First-principles data

At the r²SCAN+rVV10 level, a W atom (in F5W; bonded to 5 F, and to N and O of the surface) of reacted WF6 (split into F5H2NW (with NH2 from the slab, on Hf and O) and F (on Hf)) on aminated m-HfO2(001) surface with bridging NH2 and bridging OH coverages of 3.8 and 3.8 nm⁻², respectively (adsorbate coverage of 0.95 per nm²) (remark: the surface is metastable, as it has a lower form; other products may be lower) shows a shortest bond length W-F of 1.85 Å, a longest bond length W-F of 2.10 Å, a bond length W-N (to the surface) of 1.94 Å, a bond length W-O (to the surface) of 1.99 Å and a height above the adsorbate-free surface's top heavy atom of 1.7 Å.

At the r²SCAN+rVV10 level, a W atom (in F4W; bonded to 4 F, and to Rh of the surface) of the adsorbed product of the step WF5* → WF4* + F* (earlier: WF6 dissociates at its bond to F) on bare Rh(111) (coverage 1.01 per nm²) (remark: the product may have lower forms) shows a shortest bond length W-F of 1.85 Å, a longest bond length W-F of 1.87 Å, a bond length W-Rh (to the surface) of 2.25 Å and a height above the adsorbate-free surface's top heavy atom of 2.5 Å.